compound, method, E_c(second layer) - E_c(first layer) [eV], E_v(first layer) - E_v(second layer) [eV], calculated band gap of the first layer [eV], calculated band gap of the second layer [eV]
GaAs/GaAs0.875P0.125 on GaAs(001), HSE06 + SOC, 0.0630, 0.0336, 1.30, 1.40
"Ga0.5625In0.4375As/In0.6875Al0.125Ga0.1875As heterojunction, (001) orientation, at the in-plane lattice constant of In0.75Al0.25As", HSE06 + SOC, 0.0752, 0.145, 0.424, 0.644
"CdTe/CdTe0.8125S0.1875 heterojunction, (110) orientation, at the in-plane lattice constant of CdTe", HSE06 + SOC, -0.296, 0.0705, 1.27, 1.04
"In0.4375Ga0.5625As0.25P0.75/Ga0.5625Al0.4375As heterojunction, (001) orientation, at the in-plane lattice constant of In0.375Al0.625As", HSE06 + SOC, 0.268, -0.0915, 1.31, 1.49